Task: estimate the PET-OMAD-S+D3(BJ) (machine-learned potential) result for a neutral Li interstitial in As<sub>5</sub>GaIn<sub>5</sub>Sb [Cm] (36-atom cell, μ<sub>i</sub> = μ<sub>i</sub>(pure element)).
Answer: defect formation enthalpy ΔH<sub>f</sub> -0.93 eV

Q: What does r²SCAN+rVV10 give for a neutral vacancy on the Yb sublattice in CoIn<sub>5</sub>Yb [P4/mmm] (28-atom cell, μ<sub>i</sub> = μ<sub>i</sub>(pure element))?
A: The defect formation enthalpy ΔH<sub>f</sub> is 2.54 eV.

Q: What does HSE give for a neutral vacancy on the Zr sublattice in O<sub>9</sub>Pb<sub>3</sub>TiZr<sub>2</sub> [Amm2] (30-atom cell, μ<sub>i</sub> = μ<sub>i</sub>(pure element)) (remark: doubtful: it includes the strain energy of another functional's geometry)?
A: The defect formation enthalpy ΔH<sub>f</sub> is 13.86 eV.

Task: estimate the DFT-LDA result for a neutral vacancy on the N sublattice (next to 3 Ga and 1 In) in ordered In<sub>0.5</sub>Ga<sub>0.5</sub>N [R3m] (28-atom cell, μ<sub>i</sub> = μ<sub>i</sub>(pure element)) (remark: doubtful: it includes the strain energy of another functional's geometry).
Answer: defect formation enthalpy ΔH<sub>f</sub> 3.29 eV

Task: estimate the GGA-PBEsol result for a neutral B interstitial in hexagonal antiperovskite Ba<sub>3</sub>NNa (30-atom cell, μ<sub>i</sub> = μ<sub>i</sub>(pure element)).
Answer: defect formation enthalpy ΔH<sub>f</sub> 0.75 eV

Task: estimate the GGA-PBEsol result for a neutral vacancy on the Ge sublattice (site 8 of 13) in Ge<sub>13</sub>Sn [Cm] (in the germanium-rich limit, using a cell of 42 atoms) (remark: doubtful).
Answer: defect formation enthalpy ΔH<sub>f</sub> 2.27 eV

Task: estimate the GGA-PBEsol result for a neutral Ga-on-Ti antisite in Ti2Ni2Ga [P4/mbm] (30-atom cell, from the pure elements).
Answer: defect formation enthalpy ΔH<sub>f</sub> 0.73 eV

Task: estimate the vdW-DF2 result for a neutral vacancy on the Mn sublattice in Mn<sub>2</sub>O<sub>3</sub>Ra [C2/m] (36-atom cell, μ<sub>i</sub> = μ<sub>i</sub>(pure element)) (remark: doubtful: it includes the strain energy of another functional's geometry).
Answer: defect formation enthalpy ΔH<sub>f</sub> -0.24 eV

Task: estimate the r²SCAN result for neutral vanadium on the W site (8-fold site) in V<sub>4</sub>W<sub>3</sub> [I4/mmm] (in the vanadium-rich limit, using a cell of 35 atoms).
Answer: defect formation enthalpy ΔH<sub>f</sub> 0.02 eV

Q: What does DFT-LDA give for a neutral vacancy on the Ca sublattice (site 3 of 5) in Ca<sub>11</sub>Sr [P4/mmm] (in the strontium-rich limit, using a cell of 24 atoms) (remark: doubtful: it includes the strain energy of another functional's geometry)?
A: The defect formation enthalpy ΔH<sub>f</sub> is 1.80 eV.

Task: estimate the r²SCAN result for the neutral Zn self-interstitial in Cd<sub>2</sub>S<sub>3</sub>Se<sub>3</sub>Zn<sub>4</sub> [P3m1] (48-atom cell, μ<sub>i</sub> = μ<sub>i</sub>(pure element)) (remark: doubtful).
Answer: defect formation enthalpy ΔH<sub>f</sub> 2.40 eV

Q: What does HSE give for a neutral Y vacancy in Y2IrGa [P4/mmm] (32-atom cell, from the pure elements) (remark: doubtful: it includes the strain energy of another functional's geometry)?
A: The defect formation enthalpy ΔH<sub>f</sub> is 2.48 eV.

Q: What does r²SCAN give for a neutral vacancy on the In sublattice in BaGeIn [P3m1] (27-atom cell, μ<sub>i</sub> = μ<sub>i</sub>(pure element))?
A: The defect formation enthalpy ΔH<sub>f</sub> is 1.12 eV.

Q: What does HSE give for a neutral V vacancy in HfTiV8Si6 [C2] (32-atom cell, from the pure elements) (remark: doubtful: it includes the strain energy of another functional's geometry)?
A: The defect formation enthalpy ΔH<sub>f</sub> is 2.94 eV.

Task: estimate the rev-vdW-DF2 result for neutral S on the As site (site 1 of 2) in As<sub>3</sub>PS<sub>2</sub>Sc<sub>6</sub> [C2/m] (36-atom cell, μ<sub>i</sub> = μ<sub>i</sub>(pure element)) (remark: doubtful: it includes the strain energy of another functional's geometry).
Answer: defect formation enthalpy ΔH<sub>f</sub> -1.38 eV

Task: estimate the PET-OMAD-S+D3(BJ) (machine-learned potential) result for a neutral S vacancy (site 3 of 4) in Zn8S4Se3Te [P3m1] (48-atom cell, from the pure elements).
Answer: defect formation enthalpy ΔH<sub>f</sub> 4.04 eV

Task: estimate the GGA-PBEsol result for neutral Al on the Ti site in Al<sub>5</sub>TiW<sub>2</sub> [P4/mmm] (32-atom cell, μ<sub>i</sub> = μ<sub>i</sub>(pure element)).
Answer: defect formation enthalpy ΔH<sub>f</sub> 0.27 eV

Q: What does r²SCAN+D3(BJ)-ATM give for a neutral Sc vacancy (site 3 of 3) in Sc6AlN7 [C2/m] (42-atom cell, from the pure elements)?
A: The defect formation enthalpy ΔH<sub>f</sub> is 10.17 eV.

Task: estimate the SevenNet-0 (machine-learned potential) result for a neutral vacancy on the F sublattice (site 3 of 3) in Cu<sub>2</sub>F<sub>7</sub>K<sub>3</sub> [I4/mmm] (24-atom cell, μ<sub>i</sub> = μ<sub>i</sub>(pure element)).
Answer: defect formation enthalpy ΔH<sub>f</sub> 2.86 eV

Task: estimate the PET-OMat-S (machine-learned potential) result for neutral Sc on the La site in Ga<sub>2</sub>LaSc [Fm-3m] (32-atom cell, μ<sub>i</sub> = μ<sub>i</sub>(pure element)).
Answer: defect formation enthalpy ΔH<sub>f</sub> 0.13 eV

Q: What does r²SCAN+rVV10+SOC give for a neutral vacancy on the Ba sublattice (next to 6 Au, 1 Ba and 6 Ge) in Au<sub>5</sub>Ba<sub>4</sub>Ge<sub>3</sub> [Cm] (36-atom cell, μ<sub>i</sub> = μ<sub>i</sub>(pure element)) (remark: doubtful: it includes the strain energy of another functional's geometry)?
A: The defect formation enthalpy ΔH<sub>f</sub> is 3.47 eV.

Q: What does GAM give for a neutral vacancy on the O sublattice in Au<sub>5</sub>O<sub>2</sub>Rb<sub>7</sub> [Immm] (28-atom cell, μ<sub>i</sub> = μ<sub>i</sub>(pure element)) (remark: doubtful: it includes the strain energy of another functional's geometry)?
A: The defect formation enthalpy ΔH<sub>f</sub> is 3.05 eV.

Q: What does HSE give for neutral Sc on the Y site (site 3 of 4) in ScSe<sub>7</sub>Y<sub>4</sub> [Cm] (36-atom cell, μ<sub>i</sub> = μ<sub>i</sub>(pure element)) (remark: doubtful: it includes the strain energy of another functional's geometry)?
A: The defect formation enthalpy ΔH<sub>f</sub> is 0.97 eV.

Q: What does GGA-PBEsol give for neutral Al on the Cr site in Al<sub>7</sub>Cr [Fm-3m] (in the aluminum-rich limit, using a cell of 32 atoms) (remark: doubtful)?
A: The defect formation enthalpy ΔH<sub>f</sub> is -0.10 eV.

Q: What does r²SCAN give for the neutral C self-interstitial in CHf<sub>2</sub>N [R3m] (28-atom cell, μ<sub>i</sub> = μ<sub>i</sub>(pure element))?
A: The defect formation enthalpy ΔH<sub>f</sub> is 1.15 eV.

Task: estimate the r²SCAN+rVV10 result for a neutral Nb vacancy in Nb2GaC [R-3m] (28-atom cell, from the pure elements).
Answer: defect formation enthalpy ΔH<sub>f</sub> 2.84 eV

Q: What does r²SCAN give for a neutral Fe vacancy (next to 2 Fe, 6 Ni and 4 Pt) in Fe4Pt3Ni5 [Pm] (24-atom cell, from the pure elements) (remark: doubtful: it includes the strain energy of another functional's geometry)?
A: The defect formation enthalpy ΔH<sub>f</sub> is 1.44 eV.

Task: estimate the WC result for a neutral vacancy on the Ti sublattice in Cu<sub>5</sub>Ti [F-43m] (in the copper-rich limit, using a cell of 24 atoms) (remark: doubtful: it includes the strain energy of another functional's geometry).
Answer: defect formation enthalpy ΔH<sub>f</sub> 2.75 eV

Q: What does r²SCAN give for a neutral vacancy on the Cl sublattice (site 1 of 2) in Cl<sub>5</sub>Cs<sub>2</sub>Ni [I4mm] (32-atom cell, μ<sub>i</sub> = μ<sub>i</sub>(pure element))?
A: The defect formation enthalpy ΔH<sub>f</sub> is 1.09 eV.

Q: What does r²SCAN+SOC give for the neutral Al self-interstitial in AgAl<sub>4</sub>Ca<sub>2</sub>Ga<sub>3</sub> [P-4m2] (30-atom cell, μ<sub>i</sub> = μ<sub>i</sub>(pure element)) (remark: doubtful: it includes the strain energy of another functional's geometry)?
A: The defect formation enthalpy ΔH<sub>f</sub> is 2.01 eV.

Task: estimate the GGA-PBEsol result for a neutral Fe vacancy in WMnFe4 [F-43m] (24-atom cell, from the pure elements).
Answer: defect formation enthalpy ΔH<sub>f</sub> 1.72 eV

Q: What does TM give for a neutral Cs-on-Rb antisite (site 1 of 3) in CsRb3Cd2Sn2 [Pm] (32-atom cell, from the pure elements) (remark: doubtful: it includes the strain energy of another functional's geometry)?
A: The defect formation enthalpy ΔH<sub>f</sub> is -0.06 eV.